Calculated properties

[transition-state theory on r2SCAN+rVV10] clean ruthenium (0001) surface, reaction RuO4 → RuO4* (between the inhibitors) at a full inhibitor layer of butanethiol (bound by BuSH → C4H9S* + ½ H2; 5.7 per nm²), at a gas pressure of 10 Pa, in a 1.57 nm² simulation cell (remark: not checked against measurements; each molecule is taken to wait as the bound ion; from a constrained structure, not a true saddle; the adsorbed precursor is ionized, so this holds only at about one per cell; the inhibitors move aside, over an unknown barrier; the top may be a constrained point on the way into the layer; with estimated vibrations): log10 of the net rate per site in s⁻¹ at 150 °C, ignoring competing reactions = -5.0, log10 of the net rate per site in s⁻¹ at 250 °C, ignoring competing reactions = -2.3, log10 of the net rate per site in s⁻¹ at 350 °C, ignoring competing reactions = -1.7